DFT results

We ran r²SCAN on Pt2Se3 (C2/m) and found that its mean atomic volume is 21.5 Å³ per atom.